Computed values

With DFT-PBEsol, we obtain for MgSnO3 (space group R32) a ΔEf of -2.15 eV atom⁻¹.
Calculations on delafossite AgAlO2 (space group R-3m) with DFT-PBEsol yield a ΔEf of -2.02 eV atom⁻¹.
Calculations on cubic CuRhYZn (space group F4̄3m) with optB88-vdW (remark: doubtful: it includes the strain energy of another functional's geometry) yield a ΔEf of -0.39 eV atom⁻¹.
With MS-B86bl, we obtain for Mo2CuC (space group P63/mmc) a ΔEf of 0.16 eV atom⁻¹.
Calculations on orthorhombic NbSi (space group Pnma) with DFT-HSE06 (remark: doubtful: it includes the strain energy of another functional's geometry) yield a ΔEf of -0.65 eV atom⁻¹.
With DFT-PBEsol, we obtain for NiAgCu3Al2 (space group Cm) a ΔEf of -0.21 eV atom⁻¹.
Calculations on orthorhombic Ga₄La₂LuZr₃ (space group C222) with DFT-HSE06 yield a ΔEf of -0.47 eV atom⁻¹.
Calculations on orthorhombic In₂LaN₄Sc (space group Cmmm) with r2SCAN+D3(BJ)-ATM+SOC yield a ΔEf of -0.84 eV atom⁻¹.
With PET-OMAD-S+D3(BJ) (machine-learned potential), we obtain for monoclinic Cu₂KNaSeTe (space group C2/m) a ΔEf of -0.53 eV atom⁻¹.
With SCAN+rVV10, we obtain for Sn5C3 (space group I-42m) a ΔEf of 0.89 eV atom⁻¹.
With DFT-HSE06, we obtain for cubic CoGaGe (space group F4̄3m) a ΔEf of 0.03 eV atom⁻¹.
With rVV10, we obtain for trigonal MoS₅Se₃W₃ (space group P3m1) a ΔEf of -0.74 eV atom⁻¹.